r2SCAN meta-GGA run on rhombohedral Cd₇STe₆ (R3m, #160) finished: harmonic average of the effective mass of holes over crystal directions = 0.225 m₀
LAK run on triclinic C₂₆H₁₀F₂N₄S₂ (P-1, #2), under 1 GPa pressure (remark: doubtful) finished: harmonic average of the effective mass of holes over crystal directions = 1.697 m₀
r2SCAN meta-GGA run on trigonal Sc₂GaF₉ (P-3m1, #164), uniaxial strain ∥ [0001]: -3.6%, transverse dimensions constant (remark: doubtful) finished: harmonic average of the effective mass of holes over crystal directions = 3.071 m₀
r2SCAN meta-GGA run on orthorhombic LaSO (Cmce, #64), (010) plane strained biaxially by -3.6% (remark: doubtful) finished: harmonic average of the effective mass of holes over crystal directions = 1.062 m₀
r2SCAN meta-GGA run on monoclinic BaSrTl₄Se₄ (P2/m, #10) finished: harmonic average of the effective mass of holes over crystal directions = 0.346 m₀
r²SCAN+rVV10 run on monoclinic C₇H₁₁NO₄ (P2₁, #4), under 1 GPa pressure finished: harmonic average of the effective mass of holes over crystal directions = 3.166 m₀
r2SCAN meta-GGA run on WO3 (Pbcn), at 4 GPa (remark: doubtful: the result may have an error that comes from the set-up or the analysis) finished: harmonic average of the effective mass of holes over crystal directions = 1.806 m₀
DFT-LDA run on triclinic C₂H₆N₁₀O₂ (P-1, #2), under 4.5 GPa pressure finished: harmonic average of the effective mass of holes over crystal directions = 2.602 m₀
r2SCAN meta-GGA run on rhombohedral Al₄C₃, [1-100], [11-20] shear strain component = +1.2% finished: harmonic average of the effective mass of holes over crystal directions = 0.772 m₀, E_strained − E_unstrained = 0.596 meV/atom, τ = 1.390 GPa
LAK run on hexagonal NaNbSe₂ (P-6m2, #187) finished: harmonic average of the effective mass of holes over crystal directions = 0.763 m₀
r2SCAN meta-GGA run on PbAs2O6 (P-31m), on the lattice of PbV2O6 finished: harmonic average of the effective mass of holes over crystal directions = 0.640 m₀
N12 run on dimorphite (As4S3) (Pnma), at 0.5 GPa finished: harmonic average of the effective mass of holes over crystal directions = 1.669 m₀